1. CuHg2InSe4 (I-42m), temperature: 300, grain: 20: r2SCAN+rVV10 (remark: without scattering by electrons) κL along the highest-κ direction at 300 K (r2SCAN, BTE) 1.17 W/m·K, Tr(κL)/3 of the isotopically pure material at 300 K (BTE, r2SCAN functional) 1.03 W/m·K, r2SCAN-BTE κl ∥ a at 300 K 1.17 W/m·K, κL along b at 300 K (r2SCAN, phonon BTE) 1.17 W/m·K, c-axis lattice thermal conductivity at 300 K from the Boltzmann transport equation with r2SCAN 0.74 W/m·K